orthorhombic Zr2VRu3Si3 (Amm2, #38) was studied in RPBE (remark: doubtful: it includes the strain energy of another functional's geometry), where its E_form equals -0.76 eV atom⁻¹.
tetragonal TlLiOS (P4/nmm, #129) was studied in PBE+D3(BJ), where its E_form equals -0.68 eV atom⁻¹.
Within PET-OMat-S (machine-learned potential), PtNiGe2 (Pmn21) is found to have an E_form of -0.36 eV atom⁻¹.
Within GGA-PBE, monoclinic ordered Hf0.25Zr0.75O2 (C2/c, #15) is found to have an E_form of -3.49 eV atom⁻¹.
Within PBE+D3(BJ), rhombohedral Sb2SSeTe (R3m, #160) is found to have an E_form of -0.26 eV atom⁻¹.
Within r2SCAN meta-GGA, orthorhombic Rb2Sr8Si3S5 (Fmm2, #42) is found to have an E_form of -1.14 eV atom⁻¹.
orthorhombic HfSi (Cmmm, #65) was studied in AM05, where its E_form equals -0.58 eV atom⁻¹. In experiments on HfSi (Pnma), the formation enthalpy is -142 kJ/mol (298 K).
CdZnSn4O10 (Amm2) was studied in r2SCAN meta-GGA, where its E_form equals -1.71 eV atom⁻¹.